Simulation summary

TASK gives missing O atom near the interface of amorphous HfO$_{2}$ with amorphous Al$_{2}$O$_{3}$ (3.0 Å from interface 2 in a-HfO$_{2}$, coordinated by 2 Hf) (remark: one site in one model; a lower structure may be missing; the same calculation in HSE06 missed its lab check) an E$_{t}$ − E$_{v}$ (+2/+1), a-HfO$_{2}$ of 3.35 eV. TASK predicts that H interstitial near the amorphous HfO$_{2}$/amorphous SiO$_{2}$ interface (distance to interface 2 = 4.0 Å, in a-HfO$_{2}$, CN(O) = 1 at q = +1, CN(Hf) = 3 at q = -1) (remark: one site in one model; a metastable level in HSE06; the H stays a proton, with its electrons on the stack's own atoms; not converged with the cell's size; the same calculation in HSE06 missed its lab check) has an E$_{t}$ − E$_{v}$ (+1/0), a-HfO$_{2}$ of 4.57 eV.